DFT results

orthorhombic Y3MgIn in Cmcm / DFT-r2SCAN / electric field gradient (EFG) Vzz at magnesium nuclei -0.42 ×10²¹ V/m² / EFG asymmetry (Mg) 0.06 / magnitude of the Mg quadrupole coupling constant 2.00 MHz / maximum magnesium nuclear quadrupole resonance (NQR) frequency 0.599 MHz / electric field gradient (EFG) Vzz at indium nuclei -0.18 ×10²¹ V/m² / EFG asymmetry (In) 0.79
trigonal CaAgZn2Al2 in P-3m1 / DFT-r2SCAN / electric field gradient (EFG) Vzz at zinc nuclei 2.59 ×10²¹ V/m² / EFG asymmetry (Zn) 0.00 / magnitude of the Zn quadrupole coupling constant 7.63 MHz / maximum zinc nuclear quadrupole resonance (NQR) frequency 2.29 MHz / electric field gradient (EFG) Vzz at aluminum nuclei 1.28 ×10²¹ V/m² / EFG asymmetry (Al) 0.00
tetragonal Ca2Ni4AlGe3 in P-4m2 / DFT-r2SCAN / electric field gradient (EFG) Vzz at calcium nuclei 1.02 ×10²¹ V/m² / EFG asymmetry (Ca) 0.72 / magnitude of the Ca quadrupole coupling constant 1.00 MHz / maximum calcium nuclear quadrupole resonance (NQR) frequency 0.203 MHz / electric field gradient (EFG) Vzz at aluminum nuclei -1.54 ×10²¹ V/m² / EFG asymmetry (Al) 0.00
YRuIrGa2 in I-4m2 / DFT-r2SCAN / electric field gradient (EFG) Vzz at yttrium nuclei -9.31 ×10²¹ V/m² / EFG asymmetry (Y) 0.00 / electric field gradient (EFG) Vzz at ruthenium nuclei 8.77 ×10²¹ V/m² / EFG asymmetry (Ru) 0.00 / magnitude of the Ru quadrupole coupling constant 97.5 MHz / maximum ruthenium nuclear quadrupole resonance (NQR) frequency 29.3 MHz
Ba4SrAu3 in Cc / DFT-r2SCAN / electric field gradient (EFG) Vzz at strontium nuclei 4.20 ×10²¹ V/m² / EFG asymmetry (Sr) 0.95 / magnitude of the Sr quadrupole coupling constant 31.0 MHz / maximum strontium nuclear quadrupole resonance (NQR) frequency 4.77 MHz
monoclinic Pd4AuAl in C2/m / DFT-r2SCAN / electric field gradient (EFG) Vzz at aluminum nuclei -0.75 ×10²¹ V/m² / EFG asymmetry (Al) 0.98 / magnitude of the Al quadrupole coupling constant 2.66 MHz / maximum aluminum nuclear quadrupole resonance (NQR) frequency 0.706 MHz
rhombohedral Sc2MgRh4In in R-3m / DFT-r2SCAN / electric field gradient (EFG) Vzz at scandium nuclei 0.09 ×10²¹ V/m² / EFG asymmetry (Sc) 0.00 / magnitude of the Sc quadrupole coupling constant 0.456 MHz / maximum scandium nuclear quadrupole resonance (NQR) frequency 0.098 MHz / electric field gradient (EFG) Vzz at magnesium nuclei -0.04 ×10²¹ V/m² / EFG asymmetry (Mg) 0.00
Cs5Sb2I2 in Cmce / r²SCAN+rVV10 / electric field gradient (EFG) Vzz at antimony nuclei -31.3 ×10²¹ V/m² / EFG asymmetry (Sb) 0.77 / magnitude of the Sb quadrupole coupling constant 411 MHz / maximum antimony nuclear quadrupole resonance (NQR) frequency 113 MHz / electric field gradient (EFG) Vzz at iodine nuclei 2.14 ×10²¹ V/m² / EFG asymmetry (I) 0.16
monoclinic AsP in C2/m / r²SCAN+rVV10 / electric field gradient (EFG) Vzz at arsenic nuclei -14.5 ×10²¹ V/m² / EFG asymmetry (As) 0.03 / magnitude of the As quadrupole coupling constant 109 MHz / maximum arsenic nuclear quadrupole resonance (NQR) frequency 54.5 MHz / electric field gradient (EFG) Vzz at phosphorus nuclei -7.23 ×10²¹ V/m² / EFG asymmetry (P) 0.06
Sr2NF in R3m / DFT-r2SCAN / electric field gradient (EFG) Vzz at nitrogen nuclei 0.55 ×10²¹ V/m² / EFG asymmetry (N) 0.00 / magnitude of the N quadrupole coupling constant 0.272 MHz / maximum nitrogen nuclear quadrupole resonance (NQR) frequency 0.204 MHz / electric field gradient (EFG) Vzz at fluorine nuclei -1.03 ×10²¹ V/m² / EFG asymmetry (F) 0.00
BaZn(SeO4)2 in R-3 / DFT-r2SCAN / electric field gradient (EFG) Vzz at barium nuclei 6.30 ×10²¹ V/m² / EFG asymmetry (Ba) 0.00 / magnitude of the Ba quadrupole coupling constant 36.0 MHz / maximum barium nuclear quadrupole resonance (NQR) frequency 18.0 MHz / electric field gradient (EFG) Vzz at zinc nuclei -0.64 ×10²¹ V/m² / EFG asymmetry (Zn) 0.00
cubic NpRh3H in Pm-3m / DFT-r2SCAN / electric field gradient (EFG) Vzz at rhodium nuclei -3.75 ×10²¹ V/m² / EFG asymmetry (Rh) 0.00 / electric field gradient (EFG) Vzz at hydrogen nuclei -0.02 ×10²¹ V/m²
hexagonal Nb2Se3S in P-6m2 / r²SCAN+rVV10 / electric field gradient (EFG) Vzz at sulfur nuclei -4.16 ×10²¹ V/m² / EFG asymmetry (S) 0.00 / magnitude of the S quadrupole coupling constant 6.98 MHz / maximum sulfur nuclear quadrupole resonance (NQR) frequency 3.49 MHz
tetragonal CuAl in I4_1/amd / DFT-r2SCAN / electric field gradient (EFG) Vzz at copper nuclei -0.62 ×10²¹ V/m² / EFG asymmetry (Cu) 0.00 / magnitude of the Cu quadrupole coupling constant 3.29 MHz / maximum copper nuclear quadrupole resonance (NQR) frequency 1.65 MHz / electric field gradient (EFG) Vzz at aluminum nuclei 0.07 ×10²¹ V/m² / EFG asymmetry (Al) 0.00
tetragonal BaPd6As2 in P4/mmm / DFT-r2SCAN / electric field gradient (EFG) Vzz at barium nuclei -8.75 ×10²¹ V/m² / EFG asymmetry (Ba) 0.00 / magnitude of the Ba quadrupole coupling constant 49.9 MHz / maximum barium nuclear quadrupole resonance (NQR) frequency 25.0 MHz / electric field gradient (EFG) Vzz at arsenic nuclei 1.34 ×10²¹ V/m² / EFG asymmetry (As) 0.00
orthorhombic K2SrF4 in Pbam / DFT-r2SCAN / electric field gradient (EFG) Vzz at potassium nuclei 1.58 ×10²¹ V/m² / EFG asymmetry (K) 0.59 / magnitude of the K quadrupole coupling constant 2.30 MHz / maximum potassium nuclear quadrupole resonance (NQR) frequency 1.21 MHz / electric field gradient (EFG) Vzz at strontium nuclei 7.15 ×10²¹ V/m² / EFG asymmetry (Sr) 0.03
trigonal HgGaBr in P3m1 / r²SCAN+rVV10 / electric field gradient (EFG) Vzz at gallium nuclei 0.33 ×10²¹ V/m² / EFG asymmetry (Ga) 0.00 / magnitude of the Ga quadrupole coupling constant 1.35 MHz / maximum gallium nuclear quadrupole resonance (NQR) frequency 0.675 MHz / electric field gradient (EFG) Vzz at bromine nuclei -6.29 ×10²¹ V/m² / EFG asymmetry (Br) 0.00
tetragonal Sr4Mg3In in P4/mmm / DFT-r2SCAN / electric field gradient (EFG) Vzz at indium nuclei -4.51 ×10²¹ V/m² / EFG asymmetry (In) 0.00 / magnitude of the In quadrupole coupling constant 84.3 MHz / maximum indium nuclear quadrupole resonance (NQR) frequency 14.0 MHz
tetragonal Co2FeGe in P4/mmm / DFT-r2SCAN / electric field gradient (EFG) Vzz at germanium nuclei 4.86 ×10²¹ V/m² / EFG asymmetry (Ge) 0.00 / magnitude of the Ge quadrupole coupling constant 23.0 MHz / maximum germanium nuclear quadrupole resonance (NQR) frequency 3.84 MHz
rhombohedral NaMgGa(SO4)3 in R3c / DFT-r2SCAN / electric field gradient (EFG) Vzz at sulfur nuclei -2.29 ×10²¹ V/m² / EFG asymmetry (S) 0.56 / magnitude of the S quadrupole coupling constant 3.84 MHz / maximum sulfur nuclear quadrupole resonance (NQR) frequency 2.01 MHz
tetragonal La2NiIr4Ge3 in P-4m2 / DFT-r2SCAN / electric field gradient (EFG) Vzz at lanthanum nuclei 2.18 ×10²¹ V/m² / EFG asymmetry (La) 0.14 / magnitude of the La quadrupole coupling constant 10.9 MHz / maximum lanthanum nuclear quadrupole resonance (NQR) frequency 2.32 MHz / electric field gradient (EFG) Vzz at nickel nuclei 0.06 ×10²¹ V/m² / EFG asymmetry (Ni) 0.00
CuIn in P6/mmm / DFT-r2SCAN / electric field gradient (EFG) Vzz at copper nuclei -2.19 ×10²¹ V/m² / EFG asymmetry (Cu) 0.55 / magnitude of the Cu quadrupole coupling constant 11.7 MHz / maximum copper nuclear quadrupole resonance (NQR) frequency 6.11 MHz
Y2MnSi in Amm2 / DFT-r2SCAN / electric field gradient (EFG) Vzz at manganese nuclei 6.02 ×10²¹ V/m² / EFG asymmetry (Mn) 0.16 / magnitude of the Mn quadrupole coupling constant 48.0 MHz / maximum manganese nuclear quadrupole resonance (NQR) frequency 14.3 MHz / electric field gradient (EFG) Vzz at silicon nuclei -0.60 ×10²¹ V/m² / EFG asymmetry (Si) 0.67
Ca5FeSi6O18 in P-1 / r²SCAN+U / electric field gradient (EFG) Vzz at iron nuclei 16.6 ×10²¹ V/m² / EFG asymmetry (Fe) 0.58